β-Ga2O3 [C2/m], Mg on Ga's site next to Si on Ga's site, charge 0, at a 6-fold site of Ga and a 4-fold site of Ga, C1 symmetry, local vibrational mode: the highest of 4, mainly a stretch of O-Si by r2SCAN meta-GGA (remark: its lab check passed, but had no case like this) => harmonic vibrational frequency 931 cm⁻¹, harmonic LVM frequency ω with ³⁰Si instead of ²⁸Si as the defect Si atom 919 cm⁻¹, harmonic vibrational frequency with ¹⁸O substituted for ¹⁶O at an O site 1.63 Å from the defect Si atom 907 cm⁻¹
atomic H coadsorbed with 1.2 preadsorbed C<sub>6</sub>H<sub>6</sub> per nm² on Mo(321), simulation cell of 1.67 nm² in the surface plane by r2SCAN+rVV10//rev-vdW-DF2 (remark: the same calculation in rev-vdW-DF2 missed its lab check on clean surfaces) => formation energy with H<sub>2</sub>(g) as the reference state -0.94 eV
aminated m-HfO<sub>2</sub>(001) with 3.8 bridging NH<sub>2</sub>/nm² and 3.8 bridging OH/nm², F atom (bonded to B; accepting an H bond from N, accepting an H bond from O) of intact adsorbed BF3, adsorbed at a surface density of 0.95 × 10¹⁴ per cm² by r2SCAN ΔSCF on r2SCAN+rVV10 geometries (remark: its lab check passed, but had no case like this; the surface is metastable, as it has a lower form) => F 1s core ionization energy (relative to the vacuum level of the surface with no adsorbate, calibrated using one experimental peak) 690.68 eV
In_Hf near the a-HfO<sub>2</sub>/a-In<sub>2</sub>O<sub>3</sub> interface, layer: amorphous HfO<sub>2</sub>, distance from interface 1: 5.4 Å, bonded atoms: 7 O by TASK (remark: one site in one model; includes a wider rearrangement of the stack; involves a charge at which the stack's own anions bond to each other; the same calculation in HSE06 missed its lab check) => (+1/-1) charge transition level above the a-In<sub>2</sub>O<sub>3</sub> VBM 0.34 eV
alpha-quartz silicon dioxide [P3<sub>2</sub>21], Sn–S defect pair (Sn<sub>Si</sub>–S<sub>O</sub>), total magnetic moment 1 μB for q = +3 and 0 μB for q = +2, metastable configuration at q = +3 by HISS (remark: it has rearranged away from the named sites; one charge is never the lowest (negative U); an unsure charge correction; this method missed its lab check) => (2+/3+) level relative to the valence band maximum 0.78 eV, (2+/3+) level's depth below the conduction band minimum 8.19 eV
Os [P63/mmc], Pt on Os's site by r2SCAN meta-GGA => q<sub>Bader</sub>(Pt) -0.47 e, μ(Pt) 0 μ_B, relaxation volume ΔV<sub>rel</sub> 1.0 Å³, shortest platinum-osmium distance 2.70 Å
Ca-doped rocksalt ZnS with 50% of the cation sites substituted, zero pressure, one Zn<sub>24</sub>Ca<sub>24</sub>S<sub>48</sub> SQS by r2SCAN+rVV10 => crystal volume per cation-sublattice site 40.30 Å³
m-zirconium oxide, Si substituting for Zr, neutral charge state, relaxed off-site Si configuration by r2SCAN meta-GGA => 7th shortest Si···O contact distance among O atoms adjacent to Si or to its initial position 2.93 Å, k<sub>stretch</sub>(Si–O) for the 7th closest O to Si among those adjacent to it or to its initial site -1.3 eV/Å²
aqueous acid attack by H<sub>3</sub>O⁺ on cluster-modeled MoO<sub>3</sub> (MoO<sub>2</sub>(OH)-OMoO<sub>2</sub>OH) with hydrolytic Mo-O bond rupture, 1 M etchant, +2 explicit H2O, hydrolytic cleavage by LC-ωPBE-D3(BJ)/SMD//B3LYP-D4 (remark: this method missed its lab check; includes the metal's uptake of water; the metal may hold too few waters; forms with a further bridge, which can be much lower, were left out) => G(reactant complex) − G(separated reactants) at 25 °C 17.2 kJ/mol, ΔG<sub>TS</sub> (relative to separated reactants, Mo-O breaking, H transfer, T = 25 °C) 49.7 kJ/mol, G<sub>rel</sub> of the product complex (25 °C, reference: infinitely separated reactants) 41.4 kJ/mol
wurtzite GaN [P63mc], Sn on Ga's site next to interstitial H, net spin 0 μB at charge +2 and 1 μB at charge +1, in a metastable form at charge +2 by DD-r2SCAN (remark: one charge is never the lowest (negative U); the pair isn't bound at some charges) => (1+/2+) level relative to the valence band maximum 2.55 eV, (1+/2+) level's depth below the conduction band minimum 1.15 eV
indium zinc oxide (amorphous, 1 In per 2 Zn), O atom (bonded to 3 In and 1 Zn; 3.67 Å from the defect) at an O vacancy (charge 0; the missing O was bonded to 2 In and 2 Zn; nearest metals In at 1.7 Å, Zn at 2.1 Å, Zn at 2.4 Å, In at 2.6 Å and Zn at 3.2 Å) by r2SCAN meta-GGA (remark: such values missed their lab check; a learned potential made the glass; it may ionize in a larger cell) => C_Q(¹⁷O) -2.67 MHz, EFG tensor asymmetry 0.82
COOH adsorbed on Ir(111) precovered with 1.9 hfac per nm², 1.61 nm² cell, hfac: hexafluoroacetylacetonate by r2SCAN+rVV10//rev-vdW-DF2 (remark: the same calculation in rev-vdW-DF2 missed its lab check on clean surfaces; the clean surface's cell may differ in width) => ΔE<sub>ads</sub> relative to the clean surface (positive = weaker adsorption) 0.01 eV
two α-In<sub>2</sub>Se<sub>3</sub>-type In<sub>2</sub>S<sub>3</sub> layers, the upper one fourfold side up and the lower one fourfold side down, sliding from AbBcA BaCcB to AbBcA CbAaC stacking, under -2% biaxial strain, stacking listed bottom to top, anions in uppercase by r2SCAN+rVV10 (remark: not checked against measurements; a layer's own planes slip at some shifts, so it may keep its form only by symmetry) => fixed lattice constant (a = (1 + ε)a<sub>monolayer</sub> at the applied strain ε) 3.790 Å, electrostatic potential step change (top − bottom, in vacuum) -1.6 mV, switchable vertical polarization in 2D (half the absolute difference in areal dipole density between the two states) 0.007 pC/m, interlayer adhesion energy 16.24 meV Å⁻², critical shear stress for interlayer sliding 336 MPa
an intermediate of the gas-phase abstraction MoO2Br2 + GeH3 → MoO2Br + GeH3Br, doublet, with both the old and the new bonds, off the path by ωB97M-V//ωB97X-D3(BJ) (remark: not checked against measurements) => enthalpy relative to the separated reactants at 298 K -79.6 kJ/mol
surface reaction Rh(hfac)(CO)<sub>2</sub>* -> Rh(hfac)(CO)* + CO* over the (111) facet of Rh precovered with 10.2 Si per nm², 1.57 nm² cell, hfac: hexafluoroacetylacetonate by RPBE//rev-vdW-DF2 (remark: the surface itself rearranges; the barrier may be too high, as the path starts above the reactants' lowest state) => reaction barrier measured from the adsorbed reactant 0.75 eV
step HCOOH* → HCOO* + H* on DMPD-precovered Ru(10-15) (1.2 DMPD/nm²), 1.69 nm² cell, dmpd: 2,4-dimethylpentadienyl by rev-vdW-DF2 (remark: this method missed its lab check on clean surfaces' barriers) => reaction barrier measured from the adsorbed reactant 0.35 eV, activation barrier for the back reaction starting from separately adsorbed products 1.61 eV